formula & case & functional & result \\
\hline
bare TiN(100) surface & reaction Ru(chd)(CO)3 → Ru(chd)(CO)2* + CO* (Ru(chd)(CO)3 = tricarbonyl(1,3-cyclohexadiene)ruthenium), in-plane cell area 1.16 nm² & r²SCAN+rVV10 & Bader charge of the reacting Ti atom at the transition state 1.88 e; Bader charge of the reacting Ru atom at the transition state 0.67 e; Bader charge of the reacting C atom at the transition state 0.65 e \\
hydroxylated anatase TiO2(001), with 4.7 terminal OH per nm² & etch step HF(g) → F (on 1 Ti) + H (on 1 O) (HF splitting its H-F bond, starting over Ti and O), 1.28 nm² cell & r²SCAN+rVV10 & Bader charge of the reacting Ti atom at the transition state 2.37 e; Bader charge of the reacting O atom at the transition state -1.19 e; Bader charge of the reacting F atom at the transition state -0.72 e; Bader charge of the reacting H atom at the transition state 0.68 e \\